{"formula": "Si(100)-(2×1), with one H on each dimer atom", "case": "one impact of a neutral 25 eV Xe atom, incident along the normal, on a line that passes 1.92 Å from Si 1.2 Å below the top and 0.14 Å from Si 2.5 Å below the top, slab at 0 K", "xc": "r2SCAN molecular dynamics", "remark": "one trajectory, not a mean", "kinetic energy of the retained atoms at the end of the 574 fs run [eV]": 2.98, "end-of-run PE gain (after 574 fs) [eV]": 14.32, "cumulative energy removed by heat-bath damping at the end of the run (t = 574 fs) [eV]": 7.61}
{"formula": "cubic YAl2", "sg": "Fd-3m, #227", "case": "(Vac_Al + O_i) complex", "xc": "r2SCAN + defect scattering theory", "remark": "not checked against measurements", "residual resistivity per atomic percent in the dilute limit [μΩ cm per at.%]": 46.5}
{"formula": "As2Se3 in the amorphous state", "case": "one CO2 molecule, diffusion bottleneck in a single cell, its center 1.46 Å from the closest atom of the guest-free glass, closest contact d(C–Se) = 2.87 Å", "xc": "r2SCAN+rVV10", "remark": "not checked against measurements; a learned potential made the glass; a lower path may be missing; the top is approximate, as no saddle converged", "bottleneck energy of the easiest permeation path through the glass, relative to the permeant in vacuum [eV]": 0.92, "diffusion barrier (highest point on the lowest-barrier path through the glass, relative to the lowest-energy site) [eV]": 1.21, "zero-point contribution to the permeation barrier [eV]": 0.01}
{"formula": "interstitial oxygen near the interface between amorphous Al2O3 and bixbyite In2O3(001)", "case": "2.7 Å into the amorphous Al2O3 from interface 2, bonded to 1 Al + 1 In + 1 O at charge +2, bonded to 3 Al at charge -2", "xc": "TASK", "remark": "one site in one model; a metastable level in HSE06; the glass itself may hold the carrier; not converged with the cell's size; its depth differs with its charge; the same calculation in HSE06 missed its lab check", "ε(+2/+1) relative to the valence band maximum of bixbyite In2O3 [eV]": 0.70}
{"formula": "(CH3)2NNH2* dissociation into N(CH3)2* and NH2* on F-precovered Rh(111) (9.9 F/nm²)", "case": "lateral cell area: 1.01 nm²", "xc": "harmonic transition-state theory on rev-vdW-DF2", "remark": "this method missed its lab check on clean surfaces' barriers; the barrier may be too high, as the path starts above the reactants' lowest state; any barrier to entering the layer is left out; may be too fast, as any rise to the separated fragments isn't counted", "log10 of the reactive sticking coefficient at 300 °C, neglecting site blocking by the layer": 0.0}
{"formula": "Si–Ge oxidation by H2O2(aq) in SiGe modeled as the SiH2(GeH3)-GeH3 cluster", "case": "oxidation by a one-step mechanism, 1 mol dm⁻³ etchant, 4 explicit water molecules added", "xc": "ωB97M-V/SMD//B3LYP-D4", "remark": "this method missed its lab check; the change with temperature is unreliable; ωB97M-V's barriers for Ge and SiGe are far above those from measured etch rates", "Δ‡G at 80 °C (greatest increase from the reactants or any preceding local minimum) [kJ/mol]": 139.0, "log10(k_Eyring/s⁻¹) per bond at 80 °C with 1 mol/L etchant": -7.7}
{"formula": "gas-phase dissociative electron attachment e⁻ + WCl5(NMe3) → WCl4(NMe3)⁻ + Cl", "xc": "ωB97M-V//ωB97X-D3(BJ)", "remark": "not checked against measurements; far from the other functionals", "thermochemical threshold at 0 K [eV]": 0.35}
{"formula": "gas-phase MoO2(C2H5)Br + Zn(C2H5)2 ligand-exchange product complex before dissociation into MoO2(C2H5)2 and Zn(C2H5)Br", "case": "multiplicity: singlet", "xc": "ωB97X-V", "r_O–Zn (extra reactant–reactant bond) [angstrom]": 2.02, "Mayer bond order of the additional O–Zn bond between the two reactants": 0.37, "net Hirshfeld charge on the first reactant moiety [e]": -0.15}
{"formula": "the reaction Ru(Me-amd)2(CO)2* → Ru(Me-amd)2(CO)* + CO* on Ru(0001)", "case": "Me-amd: N,N'-dimethylacetamidinate", "xc": "harmonic transition-state theory on rev-vdW-DF2", "remark": "this method missed its lab check on barriers; the barrier may be far too high, as the path may not begin at the reactant's lowest pose", "log10 of the forward rate constant in s⁻¹ at 200 °C": 10.2, "log10 of the forward rate constant in s⁻¹ at 300 °C": 10.6, "log10 of the forward rate constant in s⁻¹ at 400 °C": 10.9, "log10(k_rev/s⁻¹) at 300 °C, per site at unit coverages": 7.5}
{"formula": "an O vacancy with added 2 F near the interface of Al2O3 on GaN(0001)", "case": "1.1 Å into the amorphous Al2O3 from interface 2, the N face, (000-1), of GaN against Al2O3", "xc": "HSE06", "remark": "one site in one model; the defect moves or rebonds away from this site; not checked against measurements", "E_pass (vs. F2 molecules, E_F at GaN midgap, exothermic if negative) [eV]": -8.69, "passivation reaction energy (negative if exothermic) from 2 HF, releasing H2 (Fermi level at mid-gap of GaN) [eV]": -2.88}
{"formula": "hydrogenated amorphous silicon carbonitride (SiCN:H) with 21% H (modelled as Si46N32C26H28)", "case": "one NH3 molecule, at one cell's bottleneck, in a ring of 10 Si, 6 C and 4 N atoms, centred 1.79 Å from the nearest atom of the undisturbed glass, closest contact H to N 1.85 Å", "xc": "r2SCAN on r2SCAN+rVV10 geometries", "remark": "not checked against measurements; the glass is a bond-switching model; for the intact gas, which may also react with the glass", "bottleneck energy of the easiest permeation path through the glass, relative to the permeant in vacuum [eV]": 0.67}
{"formula": "rhombohedral LaAlO3", "sg": "R-3c", "case": "N on O's site next to a vacancy of Al, charge +2, C1 symmetry, local vibrational mode: the highest of 3 found about its light atoms", "xc": "r²SCAN", "remark": "its lab check passed, but had no case like this", "harmonic wavenumber shift Δν for ¹⁵N-for-¹⁴N substitution at the defect's nitrogen atom [cm⁻¹]": -21.4}
{"formula": "Ta(NtBu)(NEt2)3 adsorbed on Ge(100)-(2×1), with one H on each dimer atom", "case": "adsorbed without dissociation, 0.39/nm²", "xc": "RPBE-D3//r2SCAN+rVV10", "remark": "not checked against measurements", "E_ads (negative for stable adsorption) [eV]": -0.76}
{"formula": "BP (F-43m) with Mg on 6.25% of the B sites (2.7×10²¹ cm⁻³)", "case": "periodic array of neutral dopants, at the undoped r2SCAN lattice, site symmetry -43m", "xc": "r²SCAN", "remark": "not checked against measurements", "interatomic distance from Mg averaged over its first nearest neighbors (1NN) [angstrom]": 2.275, "shift of Mg away from its nominal lattice site [angstrom]": 0.00, "⟨d_NN⟩ of the replaced atom in the pure host [angstrom]": 1.964}
{"formula": "unsupported (101) nanosheet comprising 8 cationic layers of orthorhombic Pca21-HfO2", "case": "polar c axis, OH⁻ groups added to the positive face and H⁺ ions to the negative face, 2 of each per 36 Å² surface cell", "xc": "HSE06 on r2SCAN+rVV10 geometries", "remark": "not checked against measurements; includes the effect of the field from its faces' net charge; the bare film is only metastable", "ΔE per surface charge pair added by H2O uptake, vs. the bare slab (negative if favorable) [eV]": -1.868}
{"formula": "the reaction Ir(acac)(CO)2* → Ir(CO)2* + acac* on Ir(100)", "case": "acac: acetylacetonate", "xc": "r2SCAN+rVV10//rev-vdW-DF2", "remark": "this method puts whole depositions too far uphill", "Δ_rE for separately adsorbed species [eV]": -0.63}
{"formula": "rutile germanium(IV) oxide", "sg": "P42/mnm, #136", "case": "(N_O + N_O) complex, charge 0, spin 1, about C2h symmetry, nucleus: O with 3 Ge at 1.86 to 1.91 Å, 2.89 Å from the atom with the most spin, mean of 4 alike", "xc": "HSE06", "isotropic ¹⁷O hyperfine constant A_iso [MHz]": 1.39, "electron–nuclear dipolar coupling constant T for ¹⁷O (A∥ = A_iso + 2T) [MHz]": 0.15, "¹⁷O quadrupolar coupling constant C_Q [MHz]": 7.85, "asymmetry parameter of the electric-field-gradient (EFG) tensor": 0.18, "spin-up minus spin-down electron count in the atom's Voronoi cell [electrons]": -0.004, "N_p↑ − N_p↓ in the atom's PAW sphere [electrons]": -0.003}
{"formula": "hydroxylated α-cristobalite SiO2(101) (single silanols, 4.9 OH/nm²)", "case": "reaction O-AlBr2* + NH3 → O-AlBr(NH2)* + HBr (co-reactant's ligand exchange; following O-H* + AlBr3 → O-AlBr2* + HBr; the grafted Al is bonded to one O and one OH of the surface), lateral cell size 1.63 nm²", "xc": "HSE06-D3(BJ)//r2SCAN+rVV10", "remark": "not checked against measurements; other bonds change too", "reaction energy after byproduct desorption, relative to the separated reactants [eV]": -0.62}
{"formula": "gallium at the coincidence-lattice interface of molybdenum (110) with the oxygen-terminated (0001) face of α-quartz SiO2", "case": "A = 1.19 nm² per solute, coincidence lattice of 17:6 surface meshes, azimuthal rotation 4.7°, SiO2 strained by -0.9% and -4.3%", "xc": "r²SCAN", "remark": "not checked against measurements; an idealized interface, with no sites tried inside the SiO2; the partner has distorted", "segregation energy at the preferred site with respect to the substitutional position in bulk Mo (negative = exothermic) [eV]": -0.71}
{"formula": "Cl-covered CoSi2(111), Si-Co-Si trilayer terminated (16.4 Cl per nm², starting from the bare surface)", "case": "A = 1.10 nm² per surface cell", "xc": "r2SCAN+rVV10", "remark": "a rebuilt layer, which a real surface needn't reach; r2SCAN+rVV10's magnetism here may be an artefact", "mean net atomic charge (Bader) before modification, surface Si that gains 1 added Cl neighbors [e]": 0.41, "average Bader charge on surface Si atoms with 1 added Cl, after surface modification [e]": 0.96, "average backbond length to Co before the modification for surface Si bound to 1 of the added Cl (intact backbonds only) [angstrom]": 2.264, "d_bb(Si–Co), mean over intact back bonds, after modification, surface Si bonded to 1 added Cl [angstrom]": 2.366}
{"formula": "rocksalt magnesium monoxide", "case": "(N_O + N_O) complex, charge +3, spin 1/2, about C2v symmetry, nucleus: N with 1 N at 1.19 Å and 4 Mg at 1.98 to 2.51 Å, part of the defect, 1.19 Å from the atom with the most spin", "xc": "HSE06", "¹⁴N principal hyperfine coupling constant (smallest in magnitude) [MHz]": -17.4, "principal component of A(¹⁴N) with the second-largest magnitude [MHz]": -18.7, "largest-magnitude principal component of the nitrogen-14 hyperfine interaction [MHz]": 57.8, "core contribution to A_iso(¹⁴N) [MHz]": -24.1}
{"formula": "α-aluminum(III) oxide", "case": "(Si_Al + N_O) complex, ground-state configuration in each charge state", "xc": "HSE06", "remark": "the supercell may bias an open shell's anisotropy; not checked against measurements", "formation energy shift per percent of tensile biaxial (001) strain, q = +1, at E_F = E_V [meV/%]": 88, "strain derivative of the defect formation energy for uniaxial stress along [100] (tensile strain positive), charge state +1, E_F at the VBM, minimum over defect orientations [meV/%]": 14, "max ∂E_form/∂ε for [100] uniaxial stress, tension positive, maximum taken over orientations, charge state q = +1, ε_F = VBM [meV/%]": 46}
{"formula": "amorphous In-Ga-Zn-O (In:Ga:Zn = 2:1:3)", "case": "O atom (bonded to 1 In, 1 Ga and 2 Zn; 2.70 Å from the defect) at an O vacancy holding one H (charge +1; as H on metal; the missing O was bonded to 3 In and 1 Zn; nearest metals In at 2.0 Å, Zn at 2.3 Å, In at 2.4 Å, In at 2.5 Å and Zn at 2.8 Å)", "xc": "r²SCAN", "remark": "not checked against measurements; a learned potential made the glass; without the cell's charged background, about 0.2 eV higher per unit of positive charge; with the core hole its sign may differ", "O 1s BE shift (initial state only) vs. mean O BE of the defect-free film [eV]": 0.51, "initial-state O 1s core-level shift (CLS) from the same atom's binding energy in the pristine structure [eV]": 0.07}
{"formula": "gaseous Ir(PF3)2", "case": "name: bis(trifluorophosphine)iridium", "xc": "G0W0@ωB97X-D3(BJ)//ωB97X-D3(BJ)", "remark": "not checked against measurements", "ionisation energy of occupied level 1, counted from the highest, degenerate levels grouped [eV]": 8.0, "ionisation energy of occupied level 2, counted from the highest, degenerate levels grouped [eV]": 8.3, "ionisation energy of occupied level 3, counted from the highest, degenerate levels grouped [eV]": 8.5, "ionisation energy of occupied level 4, counted from the highest, degenerate levels grouped [eV]": 9.4, "ionisation energy of occupied level 5, counted from the highest, degenerate levels grouped [eV]": 9.6, "ionisation energy of occupied level 6, counted from the highest, degenerate levels grouped [eV]": 9.8}
{"formula": "a-Ga-Zn-O (cation ratio Ga:Zn = 1:1)", "case": "O atom (bonded to 1 Ga and 3 Zn; 2.92 Å from the defect) at interstitial H (charge -1; as a hydroxyl; nearest metals Zn at 2.2 Å, Zn at 2.5 Å, Ga at 2.7 Å, Ga at 2.8 Å and Ga at 3.0 Å)", "xc": "r²SCAN", "remark": "not checked against measurements; a learned potential made the glass; metals trap two of the electrons; without the cell's charged background, about 0.2 eV higher per unit of positive charge; with the core hole its sign may differ", "O 1s BE shift (initial state only) vs. mean O BE of the defect-free film [eV]": 0.18, "initial-state O 1s core-level shift (CLS) from the same atom's binding energy in the pristine structure [eV]": -0.16}
{"formula": "YAG (Y3Al5O12)", "sg": "Ia-3d", "case": "Er on Al's site, on the 16a site with 6 O neighbours at a mean 1.92 Å", "xc": "r²SCAN", "Bader charge on Er for defect charge state q = 0 [e]": 2.16}
{"formula": "bare (100) face of TiN", "case": "Si atom (bonded to 3 O and C, and to N of the surface) of intact adsorbed Si(nPr)(OMe)3, coverage 0.56 × 10¹⁴ cm⁻²", "xc": "RPBE ΔSCF on r2SCAN+rVV10 geometries", "remark": "its lab check passed, but had no case like this; the hole is probably overscreened in this small cell", "E_B(Si 2p3/2) (E_F = 0, calibrated to one experimental line) [eV]": 102.51}
{"formula": "a-In-Ga-O (cation ratio In:Ga = 1:1)", "case": "Ga atom (bonded to 4 O; 3.45 Å from the defect) at interstitial H (charge -1; as a hydroxyl; nearest metals Ga at 2.6 Å, In at 2.6 Å, In at 2.6 Å, Ga at 3.1 Å and In at 3.2 Å)", "xc": "r²SCAN", "remark": "such values missed their lab check; a learned potential made the glass; it may ionize in a larger cell; metals trap two of the electrons, and in HSE06 such forms are almost never as stable as charge +1; includes a lasting rearrangement of the glass", "⁷¹Ga quadrupolar coupling constant C_Q [MHz]": -11.9, "EFG tensor asymmetry": 0.88}
{"formula": "orthorhombic diantimony triselenide", "sg": "Pnma, #62", "case": "Cu_i", "xc": "r2SCAN+rVV10 with HSE06 band edges", "remark": "a lower state may be missing; less sure for a partly filled d or f shell; a charge may not be stable", "(+3/+1) level relative to the valence band maximum [eV]": 0.08, "(+3/+1) level's depth below the conduction band minimum [eV]": 1.33}
{"formula": "a-In-Zn-O (cation ratio In:Zn = 1:5)", "case": "Zn atom (bonded to 4 O; 2.83 Å from the defect) at an O vacancy holding one H (charge +1; as H on metal; the missing O was bonded to 2 In and 1 Zn; nearest metals Zn at 2.0 Å, In at 2.1 Å, In at 2.5 Å, Zn at 2.8 Å and Zn at 3.2 Å)", "xc": "r²SCAN", "remark": "such values missed their lab check; a learned potential made the glass", "QCC C_Q for Zn-67 [MHz]": 14.9, "EFG tensor asymmetry": 0.67}
{"formula": "amorphous-phase Ru24Ta36C40", "case": "quenched from the melt", "xc": "LDA on PBEsol geometries", "remark": "some light atoms bonded to each other; one sample is partly crystalline; a learned potential made the glass", "N(E_F) [states/(eV atom)]": 0.45}
{"formula": "ordered Hf0.5Zr0.5O2", "sg": "Pc, #7", "case": "(Sc_Hf + C_O) complex, ordered alloy, lowest-energy configuration for each charge state", "xc": "HSE06", "remark": "not checked against measurements", "relaxation volume in charge state -1 with the Fermi level at the valence band maximum [Å^3]": 6.9, "relaxation volume for q = -1, E_F at the CBM [Å^3]": 5.2, "formation energy shift per percent of tensile biaxial (001) strain, q = -1, at E_F = E_V [meV/%]": -72, "formation energy change per unit tensile strain under [100] uniaxial stress, q = -1, E_F at the valence band maximum [meV/%]": 79}